{"formula": "(110)-oriented Mn3Co surface", "sg": "Fm-3m, cubic", "case": "t_film = 7.9 Å", "xc": "vdW-DF-cx", "magnetization M [μ_B/atom]": 3.11}
{"formula": "Co4Ni", "sg": "I4/m, tetragonal", "xc": "MS0", "magnetization M [μ_B/atom]": 1.56}
{"formula": "MgHf2Ni4Al", "sg": "P-3m1", "case": "(10-10) surface, 10.7 Å film", "xc": "r2SCAN", "surface energy per unit area [J/m²]": 2.46}
{"formula": "In3Ga2PSb4", "sg": "Imm2", "xc": "WC", "DOS within ~0.2 eV of E_F [states/eV per atom]": 0.035}
{"formula": "Mg3YCu8", "sg": "Cm, monoclinic", "case": "neutral missing copper atom (V_{Cu}) (site 2 of 4), 36 atoms per supercell, pure elements as reference", "xc": "PBEsol", "formation enthalpy [eV]": 1.26}
{"formula": "(110)-oriented RhPtNiGa surface", "sg": "F-43m, cubic", "case": "t_film = 4.2 Å", "xc": "HSE06", "remark": "doubtful: the cells may be in different spin or electronic states, so their differences needn't come from the stated change", "DOS within ~0.2 eV of E_F [states/eV per atom]": 0.276, "spin polarization near E_F [%]": -14.59, "largest local magnetic moment (spin contribution) [μB]": 1.352}
{"formula": "Magnéli phase Ti6O11", "case": "oxygen-site chlorine (Cl_{O}) (site 3 of 11), substituted fraction x = 1/22", "xc": "r2SCAN", "DOS within ~0.4 eV of E_F [states/eV per atom]": 0.343, "spin polarization near E_F [%]": 56.68, "net spin magnetic moment per cell [μB]": 4.994, "largest local magnetic moment (spin contribution) [μB]": 0.518}
{"formula": "tetragonal barium molybdate", "case": "molybdenum-site lead (Pb_{Mo}), substituted fraction x = 1/4", "xc": "r2SCAN", "net spin magnetic moment per cell [μB]": 2, "largest local magnetic moment (spin contribution) [μB]": 0.884}